compound; space group; method; computed least direct gap by G0W0 with spin-orbit coupling [eV]; computed excess of the least direct gap over the band gap by G0W0 with spin-orbit coupling [eV]
Ba3Sb2O8; R-3m; G0W0 from r²SCAN (with r²SCAN's spin-orbit coupling added); 5.55; 0.00